Crystal; Space group; Case; Theory; Remark; Result; lab value
BiSc(BO3)2; R-3, no. 148; -; DFT-HSE06; -; computed band gap 5.13 eV; -
Zr2CSb; P63/mmc, no. 194; -; DFT-r2SCAN; -; "share of sunlight that a flat surface absorbs 44 %; plasmonic quality −ε1/ε2 at 800 nm 0.03; reflectance at 800 nm 58 %; transmittance of daylight through a film 10 nm thick 33 %; contrast of the reflectance between polarisations at 800 nm 11 points; ratio of the second-greatest to the greatest of the three principal plasma energies 1"; -
CaZn2Al2; I4/mmm, no. 139; -; DFT-PBEsol; -; formation energy -0.30 eV per atom; -
Sr2GaSn; C2/m; -; DFT-r2SCAN; -; formation energy -0.66 eV per atom; -
SrPb; Cmcm, no. 63; -; DFT-r2SCAN; -; formation energy -0.72 eV per atom; -
Sr3CrN3; P63/m; -; DFT-r2SCAN; -; "plasmonic quality −ε1/ε2 at 800 nm 0.00; reflectance at 800 nm 20 %; transmittance of daylight through a film 10 nm thick 56 %; contrast of the reflectance between polarisations at 800 nm 7 points"; -
CaAuAsO4; Cmcm; -; DFT-r2SCAN; -; mean electron effective mass 0.45 electron masses; -
ThCu2P2; Pnma, no. 62; -; DFT-r2SCAN; -; formation energy -0.90 eV per atom; -
KSbP2S6; P212121; -; r²SCAN+rVV10; without LO-TO splitting; highest zone-center phonon frequency 668 cm⁻¹; -
Rb2Zn2TeS4; C2/m, no. 12; -; HSE06, on the structure from r²SCAN+rVV10; -; electronic permittivity in HSE06 5.10; -
RbCaCl3; Pm-3m; -; DFT-HSE06; -; computed least direct gap 6.67 eV; -
K3BaMgSn; P3m1; -; DFT-r2SCAN; -; net magnetic moment 0.05 μB per atom; -
CaGeP2S6; P21/c, no. 14; -; DFT-HSE06; -; computed least direct gap 3.21 eV; -
SiI; P63/mmc; -; vdW-DF3-opt2; -; computed band gap 0.53 eV; -
AsTeI; C2/m; -; r²SCAN+rVV10; -; "density 5.71 g/cm³; energy above competing phases -32 meV/atom; cohesive energy 2.46 eV/atom"; -
CaNbO3; Pnma, no. 62; wavelength: 633, thickness: 10; DFT-r2SCAN; -; "least plasma energy over polarisations 3.30 eV; ratio of the second-greatest to the greatest of the three principal plasma energies 0.96; width of the clear window above the lowest plasmon 2.61 eV; reflectance at 633 nm 45 %; plasmonic quality −ε1/ε2 at 633 nm 1.07; lightness L* 41"; -
RbI3; Cmcm, no. 63; -; rev-vdW-DF2; -; formation energy -0.74 eV per atom; RbI3 (Pnma): formation enthalpy = -82.8 kcal/mol, or -0.898 eV/atom (298 K)
Sc(CN2)F; Pmmm; -; r²SCAN, on the structure from HSE06; -; electronic permittivity in r2SCAN 3.60; -
NaInF4; Cmc21; -; DFT-PBE; -; computed band gap 3.99 eV; -
Hf3Cl10; P-1, no. 2; -; r²SCAN+rVV10; -; static dielectric constant 6.8; -
Li3AsSe4; I-42m, no. 121; -; r²SCAN, of the electrons alone, at long wavelengths; -; "refractive index 2.267; birefringence 0.138"; -
BaZnSb2; I4/mmm, no. 139; -; DFT-r2SCAN; -; "density 6.11 g/cm³; energy above competing phases 11 meV/atom; cohesive energy 2.89 eV/atom; states at Fermi level 0.13 per eV per atom"; density = 6.12 g/cm³ (SrZnBi2 type, single crystal, X-ray density, X-ray diffraction)
CdZnGe2O6; C2/c, no. 15; -; DFT-HSE06; -; volume 12.1 Å³ per atom; -
Ag3Sn; P63/mmc, no. 194; -; r²SCAN, quasi-harmonic to first order; -; "mean linear thermal expansion at 300 K by r2SCAN 23.8 10⁻⁶/K; mean Grüneisen parameter at 300 K by r2SCAN 2.83; thermal pressure coefficient at 300 K by r2SCAN 6.13 MPa/K"; Ag3Sn (Pmmn): linear thermal expansion coefficient = 21 10⁻⁶/K (298 to 333 K)
Chevrel phase NaMo6S8; -; -; r²SCAN, from the Fermi surface; -; mean plasma frequency 1.80 eV; -
SrAuAl; P213; -; anisotropic Eliashberg theory in PBEsol; -; superconducting temperature by anisotropic Eliashberg theory 0.0 K; -
ScCuBeP2; P3m1, no. 156; -; a learned potential, on a structure that the potential relaxed and DFT didn't; -; "volume by a learned potential, on a structure that it relaxed and DFT didn't 14.88 Å³ per atom; formation energy by a learned potential, on a structure that it relaxed and DFT didn't -0.803 eV per atom; energy above rivals by a learned potential, on a structure that it relaxed and DFT didn't 9 meV per atom"; -
Cs2TlSbI6; I4/m, no. 87; -; r²SCAN+rVV10; -; formation energy -1.02 eV per atom; -
NaTh2N3; Immm; -; PBEsol, of the electrons alone, at long wavelengths; -; "refractive index 2.790; birefringence 0.189"; -
TlSe-type TlInTe2; -; temperature: 300, carriers: electrons, doping: 19; strained cells' stresses (r²SCAN+rVV10); -; longitudinal modulus, as AMSET was given it 48 GPa; -
LiSbTe2; R-3m; temperature: 300, carriers: holes, doping: 19; phonons at Γ and the response to a field (r²SCAN+rVV10); -; "static permittivity, as AMSET was given it 273.9; polar phonon's effective energy 24 meV"; -
TlFeO2; I-42d; -; r²SCAN+rVV10; -; "largest atomic moment 3.48 μB; magnetisation 0.00 T; lead of parallel spins over the best other order -470 meV per magnetic atom"; -